First-principles data

With r²SCAN, we obtain for Nb3W2Mo2 (space group P-1) an interband contribution to ε_2 at 0.5 eV of 71, an interband contribution to ε_2 at 0.75 eV of 43, an interband contribution to ε_2 at 1 eV of 34, an interband contribution to ε_2 at 1.25 eV of 32, an interband contribution to ε_2 at 1.5 eV of 30 and an interband contribution to ε_2 at 2 eV of 24.
With r2SCAN+rVV10, we obtain for CuInCr4Te8 (space group F-43m) a ΔH_f of -0.42 eV atom⁻¹.
With r²SCAN, we obtain for Cu6Zn2Ga (space group C2/m) an interband contribution to ε_2 at 0.5 eV of 46, an interband contribution to ε_2 at 0.75 eV of 22, an interband contribution to ε_2 at 1 eV of 15, an interband contribution to ε_2 at 1.25 eV of 9.9, an interband contribution to ε_2 at 1.5 eV of 6.3 and an interband contribution to ε_2 at 2 eV of 6.4.
With r²SCAN, we obtain for Sc3ZnAl2 (space group P4/mmm) a computed band gap of 0.00 eV.
Calculations on SrCa3Sn4O12 (space group Pm) with r²SCAN yield a hydrostatic pressure coefficient of the energy gap of 59.9 meV/GPa, a computed band gap volume deformation potential of -9.87 eV, a computed rate of change of the minimum vertical gap with the natural logarithm of volume of -10.3 eV and a bulk modulus −V(∂P/∂V) of 165 GPa.
With r²SCAN, we obtain for Sc5Zr (space group P-62m) a logarithmic volume derivative of the magnetic moment of 1.98 and a bulk modulus −V(∂P/∂V) of 61.3 GPa.
Calculations on PtCuZn2 (space group Pmmn) with r²SCAN yield a DOS at the Fermi level of 0.31 per eV per atom.
With r²SCAN, we obtain for GdFeSi (space group P4/nmm) a magnetic polarization J of 1.14 T and a Fermi-level spin polarization of 0.0 %. In the lab, it shows a saturation moment per atom of 2.37 μB (PbFCl type).